Calculated properties

| Crystal | Space group | Case | Theory | Atomic volume [Å^3/atom] |
|---|---|---|---|---|
| ordered CuGa0.5Al0.5O2 | P-3m1, no. 164 | - | LDA+U | 10 |
| IrRu4Ag | P3m1, no. 156 | - | r2SCAN meta-GGA | 14 |
| MnGe2 | C2/m, no. 12 | - | PET-OMat-S (machine-learned potential) | 15 |
| ordered Cd0.25Hg0.75S | P-43m, no. 215 | - | HISS | 25 |
| Co2NiAl | Fm-3m | +0.8% uniaxial strain along [111] | PET-OMat-S (machine-learned potential) | 11 |
| Pd3Ni3Ag2AuGa6 | R3, no. 146 | - | r2SCAN+rVV10 | 15 |
| ordered CdSe0.5Te0.5 | P3m1, no. 156 | - | DFT-LDA | 30 |
| TiNbW2Al12 | Pmmm | - | PET-OMAD-S (machine-learned potential) | 15 |